A C atom (in C4H10Ga; bonded to 3 H and C; 2.2 Å above the adsorbate-free surface's top heavy atom) of the adsorbed product of the step GaEt3 → GaEt2* + Et* on pristine (-111) facet of m-HfO2 (surface coverage 0.76 nm⁻²) was studied in r2SCAN+rVV10 (remark: the product may have lower forms), where its shortest bond length C-H equals 1.09 Å, its longest bond length C-H equals 1.10 Å and its bond length C-C equals 1.53 Å. Within HSE06 ΔSCF on r2SCAN+rVV10 geometries, a surface Ti atom (bonded to 5 O, and to N of the adsorbate; 0.7 Å below the adsorbate-free surface's top heavy atom) beside intact adsorbed HNMe2 on bare anatase TiO2(101) (coverage 0.86 per nm²) (remark: less sure for a transition metal in a compound) is found to have a core-level Ti 2p3/2 binding-energy shift (relative to the substrate's own line) of -0.10 eV. Within BEEF-vdW on rescaled rev-vdW-DF2 geometries, subsurface interstitial O under the stepped Ru(10-15) surface (the most weakly bound atom of an adsorbed layer of 4.9 O atoms/nm² (5 per cell), with the others left on the surface, most stable site up to 2.15 Å deep) (remark: the same calculation in rev-vdW-DF2 missed its lab check on pure metals) is found to have an energy relative to O on the surface of 1.98 eV. gaseous Mo(CO)(PF3) (name: carbonyl(trifluorophosphine)molybdenum) was studied in G0W0@ωB97X-D3(BJ)//ωB97X-D3(BJ) (remark: not checked against measurements; a ground state's spin is unsure), where its binding energy of occupied level 7 (counted from the highest, with levels of like energy grouped) equals 14.5 eV, its binding energy of occupied level 8 (counted from the highest, with levels of like energy grouped) equals 14.5 eV, its binding energy of occupied level 9 (counted from the highest, with levels of like energy grouped) equals 14.9 eV, its binding energy of occupied level 10 (counted from the highest, with levels of like energy grouped) equals 15.0 eV, its binding energy of occupied level 11 (counted from the highest, with levels of like energy grouped) equals 15.0 eV and its binding energy of occupied level 12 (counted from the highest, with levels of like energy grouped) equals 15.2 eV. The band of the O-H stretch of hydrogen-bonded OH bonded to Si (the higher in wavenumber of 2 such; one mode per cell) at the reacting site after the step O-H* + SiMe3(OEt) → O-SiMe2(OEt)* + CH4 on SiO2(101) (α-cristobalite, 4.9 single silanols/nm²) (simulation cell of 1.6 nm²) was studied in r2SCAN+rVV10 (remark: such values missed their lab check in r2SCAN+rVV10; the product may have lower forms), where its harmonic wavenumber equals 3558 cm-1 and its harmonic wavenumber with D in place of H equals 2595 cm-1. Within HSE06, a silicon-on-aluminum substitution paired with a vacant nitrogen site (Si(Al)–Va(N)) in wurtzite AlN (charge +1, spin 1/2, about Cs symmetry, nucleus: N with 1 Si at 1.80 Å and 3 Al at 1.91 to 1.94 Å, 1.8 Å from the atom with the most spin) is found to have an isotropic ¹⁴N hyperfine coupling a of 18.7 MHz, an axial ¹⁴N hyperfine coupling b (A∥ = a + 2b) of 2.43 MHz, a quadrupole coupling eQVzz/h of ¹⁴N of 0.96 MHz, a field-gradient asymmetry η of 0.12, a net spin on the atom (in its Voronoi cell) of 0.051 electrons and a net s spin on the atom (in its PAW sphere) of 0.006 electrons. Within HSE06, an added Si atom (bonded to 4 N at 1.72 to 1.97 Å; 1.6 Å into the Al0.25Ga0.75N from the interface at the metal face (0001) of Al0.25Ga0.75N) at a Ga dangling bond (backed by three N) with Si in place of the Ga (charge +2; 1.6 Å into the Al0.25Ga0.75N from the interface at the metal face (0001) of Al0.25Ga0.75N) in a stack of SiO2 on the polar faces of Al0.25Ga0.75N (remark: one small model of the interface) is found to have an intrinsic-atomic-orbital (IAO) charge of Si (ground state) of 1.49 e. A freestanding 3.96-nm-thick (010)-oriented thin film of orthorhombic ZrSi2 (space group Cmcm) (26 atomic layers, Si termination top and bottom, bulk-truncated d_12(Si–Zr) = 2.14 Å) was studied in r2SCAN, where its relaxed interlayer spacing (layers 1 and 2 from the top) equals 2.236 Å, its relaxed interlayer spacing (layers 2 and 3 from the top) equals 0.660 Å and its relaxed interlayer spacing (layers 3 and 4 from the top) equals 1.586 Å. An O atom (neighbours Ga at 1.85 Å (which has 4 O), Ga at 1.86 Å (3 O), Ga at 1.89 Å (4 O); 2.87 Å from the defect) at an O vacancy holding one H (charge 0; as H on metal; the missing O was bonded to 3 Ga; nearest metals Ga at 1.6 Å, Ga at 1.7 Å, Ga at 2.3 Å, Ga at 3.3 Å and Ga at 3.4 Å) in amorphous gallium-zinc oxide (5:1 Ga:Zn) was studied in LAK on r2SCAN geometries (remark: a learned potential made the glass; this form is never the stable one in HSE06), where its net s spin on the atom (in its PAW sphere) equals 0.005 electrons and its net p spin on the atom (in its PAW sphere) equals 0.026 electrons. Within r2SCAN+rVV10, sodium and aluminum co-doped zinc blende ZnO, 4.17 at.% Na and 4.17 at.% Al on the cation sublattice (relaxed lattice parameters and positions (zero stress), one Zn44Na2Al2O48 SQS, no configurational averaging) (remark: the same calculation in HSE06 missed its lab check) is found to have a calculated band gap (counting any defect levels) of 0.93 eV. A silicon-on-boron substitution paired with a vacant nitrogen site (Si(B)–Va(N)) in cubic BN (space group F-43m) (charge 0, spin 1, about C3v symmetry, nucleus: Si with 3 N at 1.85 Å and 3 B at 2.18 Å, part of the defect and with the most spin) was studied in DD-PBE0 on HSE06 geometries (remark: the isotropic part lacks core polarization), where its isotropic ²⁹Si hyperfine coupling a equals 55.2 MHz and its axial ²⁹Si hyperfine coupling b (A∥ = a + 2b) equals 13.0 MHz. Silicon on a lattice site paired with lithium in an interstitial position (Si(Ge)–Li(i)) in α-Ge (at the measured lattice, charge +1, C2v symmetry, local vibrational mode: the 2nd highest of 6) was studied in r2SCAN, where its share of the mode's kinetic energy (on the defect's Si) equals 0.72, its share of the mode's kinetic energy (on a Ge 2.41 Å from the defect's Si, the higher in share of 2 such) equals 0.09, its share of the mode's kinetic energy (on the defect's Li) equals 0.08, its share of the mode's kinetic energy (on a Ge 2.41 Å from the defect's Si, the lower in share of 2 such) equals 0.08 and its angle of the motion from a ⟨110⟩ direction (for the defect's Si) equals 4 degrees. polar o-Hf0.5Zr0.5O2 with 12.5% of the cations replaced by Ti ((111)-oriented film at +2% biaxial strain, single Hf14Zr14Ti4O64 special quasirandom structure) was studied in LDA (remark: not checked against measurements), where its mean static permittivity (at fixed strain) equals 31.3, its static permittivity normal to the film (at fixed strain) equals 27.8, its mean optical permittivity equals 5.59, its static permittivity along the long axis a (at fixed strain) equals 25.2, its static permittivity along b (at fixed strain) equals 34.6 and its static permittivity along the polar axis c (at fixed strain) equals 34.2. Within rev-vdW-DF2//r2SCAN+rVV10, the reaction Mg(dmae)* + Cl* + Hdmae(g) → Mg(dmae)2* + HCl(g) (dmae = 2-dimethylaminoethoxide) at a top Mg atom (originally bonded to 5 Cl) on MgCl2(10-14) (cell area 1.56 nm²) (remark: not checked against measurements) is found to have a reaction energy of the ligand's uptake of -0.39 eV. Within r2SCAN on HSE06 geometries, Ge on Si's site next to vanadium (V, which isn't a vacancy) on Si's site in 4H-SiC (space group P63mc) (4H polytype, charge 0, spin 1/2, on the hexagonal site of Si and the quasi-cubic site of Si, about Cs symmetry, nucleus: V with 4 C at 1.95 to 1.98 Å, part of the defect and with the most spin) (remark: not checked against measurements) is found to have a quadrupole coupling eQVzz/h of ⁵¹V of -5.80 MHz. Within PBEsol on HSE06 geometries, an iridium-on-gallium substitution (Ir(Ga)) in wurtzite GaN (charge 0, spin 1, about Cs symmetry, nucleus: Ga with 4 N at 1.91 to 1.95 Å, 3.25 Å from the atom with the most spin, mean of 2 alike) is found to have a quadrupole coupling eQVzz/h of ⁶⁹Ga of -4.62 MHz and a net spin on the atom (in its Voronoi cell) of 0.019 electrons. The band of the bend of CH bonded to two C and Co (the 5th highest in wavenumber of 6 such; 2 modes per cell) at the reacting site after the step CoCp(CO)2 → Co(C5H5)(CO)* + CO* on bare Mo(110) (1.1 nm² cell) was studied in PBEsol (remark: such values missed their lab check in r2SCAN+rVV10; the product may have lower forms), where its harmonic wavenumber (intensity-weighted mean) equals 882 cm-1. Within PW6B95-D3(BJ)//ωB97X-D3(BJ), the reactant complex of the gas-phase abstraction Rh(C2H4)2(acac) + NH2 → Rh(CH3C(O)CHC(CH2)O)(C2H4)2 + NH3 (doublet; acac: acetylacetonate) (remark: not checked against measurements) is found to have an enthalpy at 298 K relative to the separated reactants of -46.1 kJ/mol. Within RPBE on r2SCAN geometries, Li on Ru's site in RuTi (space group Pm-3m) (remark: not checked against measurements) is found to have a solution energy (against bulk Li and bulk Ru) of 1.78 eV. An O vacancy holding one H (charge 0; as H on metal; the missing O was bonded to 1 Ga and 3 Zn; nearest metals Zn at 1.8 Å, Zn at 1.9 Å, Ga at 1.9 Å, Ga at 2.9 Å and Zn at 3.0 Å) in amorphous gallium-zinc oxide (1:1 Ga:Zn) was studied in LAK on r2SCAN geometries (remark: not checked against measurements; a learned potential made the glass; it may ionize in a larger cell; this form is never the stable one in HSE06), where its standard deviation of the whole ESR pattern from In, Ga and H hyperfine splittings equals 158.9 mT, its standard deviation of the whole ESR pattern from In, Ga and H hyperfine splittings (without the nucleus that adds most) equals 8.7 mT and its participation ratio of the spin (as a share of a cell of about 160 atoms) equals 0.027. the gas-phase dissociative ionization e⁻ + Y(NH2)(NEtMe)2 → Y(NEtMe)2⁺ (rearranged) + NH2 + 2 e⁻ was studied in B2GP-PLYP-D3(BJ)//ωB97X-D3(BJ) (remark: not checked against measurements), where its thermochemical threshold energy at 0 K equals 8.96 eV. A Zn atom (neighbours O at 2.01, 2.01 and 2.08 Å; H at 1.73 Å; nearest metal Zn at 3.05 Å; 1.73 Å from the defect) at an O vacancy holding one H (charge +1; as H on metal; the missing O was bonded to 2 In and 2 Zn; nearest metals Zn at 2.0 Å, In at 2.3 Å, In at 2.3 Å, Zn at 3.0 Å and Zn at 3.1 Å) in amorphous phase of In-Ga-Zn-O with 2:1:3 cation stoichiometry was studied in r2SCAN (remark: not checked against measurements; a learned potential made the glass; without the cell's charged background, about 0.2 eV higher per unit of positive charge; with the core hole its sign may differ), where its initial-state Zn 1s binding-energy shift (relative to its element's mean in the defect-free film) equals 0.82 eV and its initial-state Zn 1s binding-energy shift (relative to the same atom without the defect) equals 0.50 eV. a 2-atom Fe cluster on bare NiAl(110) (lowest form found, unreacted with the surface) was studied in RPBE (remark: the same calculation in r2SCAN+rVV10 missed its lab check), where its binding energy per atom against isolated adatoms (positive if bound) equals 0.06 eV, its energy to detach one atom as an isolated adatom equals 0.12 eV, its energy per atom relative to the bulk metal equals 1.33 eV and its binding energy per atom against free atoms (positive if bound) equals 2.94 eV. A vanadium-on-germanium substitution in tetragonal GeO2 (charge 0, spin 1/2, about D2h symmetry, nucleus: O with 2 Ge at 1.87 to 1.90 Å and 1 V at 1.91 Å, 1.91 Å from the atom with the most spin, mean of 4 alike) was studied in r2SCAN on HSE06 geometries, where its quadrupole coupling eQVzz/h of ¹⁷O equals 4.77 MHz and its net spin on the atom (in its Voronoi cell) equals -0.001 electrons.